Task: estimate the r2SCAN on HSE06 geometries result for the Si-Si pair (SiHf–SiHf) in monoclinic hafnium oxide in P21/c (charge -1, spin 1/2, about C1 symmetry, nucleus: O with 1 Si at 1.68 Å and 2 Hf at 2.10 to 2.18 Å, 1.68 Å from the atom with the most spin) (remark: this charge is never the stable one).
Answer: quadrupole coupling eQVzz/h of ¹⁷O -2.77 MHz and net spin on the atom (in its Voronoi cell) 0.055 electrons

Task: estimate the DFT-PBEsol result for the band of the Ge-Si stretch of SiH bonded to two Cl and Ge (one mode per cell) at the reacting site after the step SiHCl3(g) → SiHCl2* + Cl* (at two bonded surface atoms (bare Ge and bare Ge)) on Si(110) covered with hydrogen except at the reacting site (1.3 nm² surface cell) (remark: not checked against measurements; the product may have lower forms; rough, from few k-points).
Answer: infrared intensity (per cell, summed over both in-plane directions) 4.6 km/mol

Q: What does BEEF-vdW on rescaled rev-vdW-DF2 geometries give for interstitial P in the Cu(100) subsurface (P areal density 1.7 nm⁻², energetically preferred site between 2.15 and 4.3 Å deep) (remark: the same calculation in rev-vdW-DF2 missed its lab check on pure metals)?
A: The absorption energy (P taken from gaseous PH3 minus 3/2 H2, negative if exothermic) is 1.79 eV and the energy relative to P on the surface is 2.67 eV.

Q: What does ωB97M-V/C-PCM//B3LYP-D4 give for the aqueous oxidation of the Si-Ge bond of Si(OH)-Ge at a corner of a ten-atom cage cut from silicon and capped with H, as on a (111) face, with Si elsewhere (a cluster model of SiGe) by peracetic acid (3 additional explicit water molecules, 1 M etchant, stepwise oxidation) (remark: this method missed its lab check; ωB97M-V's barriers for Ge and SiGe are far above those from measured etch rates)?
A: The Gibbs energy barrier at 25 °C (largest rise from the reactants or any minimum reached first) is 94.6 kJ/mol and the log10 of the Eyring rate per bond in s⁻¹ (25 °C, 1 mol/L of etchant) is -3.8.

Task: estimate the DFT-r2SCAN result for an O atom (bonded to 3 In; 3.08 Å from the defect) at an O vacancy (charge 0; the missing O was bonded to 2 In and 2 Zn; nearest metals In at 1.7 Å, Zn at 1.7 Å, In at 2.4 Å, Zn at 2.7 Å and Zn at 3.1 Å) in amorphous In-Ga-Zn-O (In:Ga:Zn = 5:1:6) (remark: such values missed their lab check; a learned potential made the glass).
Answer: quadrupole coupling C_Q of ¹⁷O 4.47 MHz and field-gradient asymmetry η 0.18

Task: estimate the DFT-r2SCAN result for Al3Sc in Pm-3m (L12 structure, in uniaxial strain normal to (110), lateral lattice held) (remark: past the first instability in r2SCAN).
Answer: true tensile stress (at 24% tensile strain) 15.0 GPa, true tensile stress (at 27% tensile strain) 15.3 GPa, true tensile stress (at 30% tensile strain) 15.7 GPa, true tensile stress (at 33% tensile strain) 15.9 GPa, true tensile stress (at 36% tensile strain) 16.0 GPa and true tensile stress (at 39% tensile strain) 15.8 GPa

Task: estimate the rev-vdW-DF2 result for the reaction RhO(EtCp)* → RhO* + (EtCp)* on Rh(211) (remark: this method missed its lab check; a bond is so stretched that an adsorbate may be little more than its pieces).
Answer: activation barrier from the adsorbed reactant 0.37 eV

Task: estimate the RPBE on rescaled rev-vdW-DF2 geometries result for one hydrogen atom incorporated on the silicon sublattice of NiSi at 1.6 Å below the Ni/Si-terminated (010) face (b < a < c, H relaxed to the side of the vacancy, includes forming the vacancy) (remark: the same calculation in rev-vdW-DF2 missed its lab check on pure metals; metastable, as a structure with a displaced host atom lies lower).
Answer: substitution energy (H taken from gaseous ½ H2, Si returned to solid Si) 1.39 eV and segregation energy (from the like site 5.0 Å deep, negative if this site is favored) -0.14 eV

Q: What does r2SCAN molecular dynamics give for the recoil ejection of SiF2(OH) from the surface of rearranged form of amorphous SiO2 with free OH, then modified (added HF: 5.5 per nm²) (kick along the outward normal to the group SiF2(OH) as a whole, which has 1 Si-O bond to the surface and whose Si lies 1.40 Å below the highest atom, 1.45 nm² cell at 0 K, one trajectory after a recoil of 14.24 eV) (remark: a learned potential made the glass)?
A: The magnetic moment within the SiF2(OH)'s atomic spheres (at 10.3 fs) is 0.00 μB, the magnetic moment within the SiF2(OH)'s atomic spheres (at 19.3 fs) is 0.00 μB, the magnetic moment within the SiF2(OH)'s atomic spheres (at 31.3 fs) is 0.00 μB, the magnetic moment within the SiF2(OH)'s atomic spheres (at 44.8 fs) is 0.00 μB, the magnetic moment within the SiF2(OH)'s atomic spheres (at 62.8 fs) is 0.00 μB and the magnetic moment within the SiF2(OH)'s atomic spheres (at 91.3 fs) is 0.00 μB.

Q: What does DFT-r2SCAN give for P on Ga's site at the As core of the 30° Shockley partial in GaAs in F-43m (Burgers vector 1/6⟨112⟩, line along ⟨110⟩, glide plane (111), core structure: glide set, with its core atoms paired along the line, one defect per 16.0 Å of line) (remark: not checked against measurements)?
A: The transition level above the bulk valence band (0/-2, at the core) is 0.59 eV, the transition level above the bulk valence band (+2/+1, in the bulk) is 0.45 eV and the transition level above the bulk valence band (+1/0, in the bulk) is 0.73 eV.

Q: What does RPBE//r2SCAN+rVV10 give for the etch step *OH + *OH → *O + H2O(g) (H2O forming from OH and a neighbouring OH; once the site has reacted with 2 HBr) on bare IrO2(110) (1.20 nm² cell) (remark: not checked against measurements; the initial surface may have a lower form)?
A: The reaction energy (to the adsorbed products, before desorption) is 1.37 eV.

Task: estimate the G0W0@ωB97X-D3(BJ)//ωB97X-D3(BJ) result for gaseous TiF4(NHMe2) (name: (dimethylamine)tetrafluorotitanium) (remark: not checked against measurements).
Answer: binding energy of occupied level 1 (counted from the highest, with levels of like energy grouped) 11.5 eV, binding energy of occupied level 2 (counted from the highest, with levels of like energy grouped) 13.9 eV, binding energy of occupied level 3 (counted from the highest, with levels of like energy grouped) 14.1 eV, binding energy of occupied level 4 (counted from the highest, with levels of like energy grouped) 14.3 eV, binding energy of occupied level 5 (counted from the highest, with levels of like energy grouped) 14.6 eV and binding energy of occupied level 6 (counted from the highest, with levels of like energy grouped) 14.6 eV